Computed values

According to r²SCAN, VN(20-21) surface in P6_3/mmc has a specific surface energy of 2.92 J m⁻².
At the r²SCAN level, the (11-23) surface of Al6MoO12 in R-3 shows a specific surface energy of 1.77 J m⁻².
According to PBEsol, BeNiMn6Nb4(10-13) surface in P-3m1 (spin polarization neglected) has a specific surface energy of 3.33 J m⁻².
At the r²SCAN level, Cs4SiTe4(100) surface in P-43m shows a specific surface energy of 0.05 J m⁻².
At the r²SCAN level, ZnNi5(11-21) surface in P-62m shows a specific surface energy of 2.07 J m⁻².
At the r²SCAN level, WSi2(101) surface in Pnma shows a specific surface energy of 2.51 J m⁻².
According to PBEsol, Ni4Co3B3(21-30) surface in P6_3mc has a specific surface energy of 2.85 J m⁻².
At the r2SCAN+rVV10 level, AuCu2AsS4(110) surface in I-42m shows a specific surface energy of 0.40 J m⁻².
According to r²SCAN, the (010) surface of ZnMn2S3 in Cmc21 has a specific surface energy of 0.59 J m⁻².
At the r²SCAN level, Pd5CoGe3(131) surface in Amm2 shows a specific surface energy of 1.24 J m⁻².
According to r²SCAN, Be3Li4O5(100) surface in Imm2 has a specific surface energy of 1.18 J m⁻².
According to r²SCAN, ZrO2(001) surface in C2/m has a specific surface energy of 0.78 J m⁻². Experiment gives ZrO2 (amorphous) a mean surface energy of 0.7 J/m² (surface enthalpy, derived from experimental data).
At the r²SCAN level, Sc3Li2P3S(0001) surface in R3m shows a specific surface energy of 0.45 J m⁻².
At the r²SCAN level, Fe3Mo2Si(100) surface in P4_332 shows a specific surface energy of 2.91 J m⁻².
At the r²SCAN level, Ru3PaB(111) surface in Pm-3m shows a specific surface energy of 2.55 J m⁻².
At the r²SCAN level, Pd3CoAs2(0001) surface in P-62m (spin polarization neglected) shows a specific surface energy of 1.04 J m⁻².